Computed values

MnCoPd2Ni2 (space group P2/m) (+1.5% [010] uniaxial strain) was studied in DFT-PBEsol, where its volume equals 12 Å3/atom.

Within DFT (LDA), W2TiMoS8 (space group P3m1) (+1.6% equibiaxial strain in (0001)) is found to have a volume of 18 Å3/atom.